Compound, Functional, Remark, Reaction threshold energy from thermochemistry at 0 K [eV]
the gas-phase ion-pair formation e⁻ + FeCpCl → FeCl⁺ + Cp⁻ + e⁻, ωB97M-V//ωB97X-D3(BJ), not checked against measurements, 9.95
the gas-phase dissociative ionization e⁻ + InMeF2 → InMeF + F⁺ + 2 e⁻, ωB97M-V//ωB97X-D3(BJ), not checked against measurements, 22.22
the gas-phase dissociative electron attachment e⁻ + HSO2 → S(O)H⁻ + O, PBE0-D3(BJ)//ωB97X-D3(BJ), not checked against measurements, 2.68
gas-phase dissociative ionization e⁻ + LaH(vinyl)2 → LaH(vinyl) + C2H3⁺ + 2 e⁻, B2GP-PLYP-D3(BJ)//ωB97X-D3(BJ), not checked against measurements, 11.97
electron-induced heterolytic cleavage SiH2(C2H4) → SiH(C2H4)⁺ + H⁻ with isomerization of the cation in the gas phase, B2GP-PLYP-D3(BJ)//ωB97X-D3(BJ), not checked against measurements, 10.06
gas-phase ion-pair formation e⁻ + AlH2(tBu) → AlH(tBu)⁺ + H⁻ + e⁻, CCSD(T)//ωB97X-D3(BJ), not checked against measurements, 9.25
electron-induced loss of a singly charged bromine cation from gas-phase AsF2Br leaving neutral AsF2 and 2 free electrons, PBE0-D3(BJ)//ωB97X-D3(BJ), not checked against measurements, 14.64
gas-phase dissociative ionization e⁻ + BMe3(OH2) → BMe3 + H2O⁺ + 2 e⁻, CCSD(T)//ωB97X-D3(BJ), not checked against measurements, 12.60